DFT results

Task: estimate the PBEsol result for a neutral Te vacancy (site 1 of 4) in HgZn5Te6 in R3 (24-atom cell, from the pure elements).
Answer: defect formation energy 1.84 eV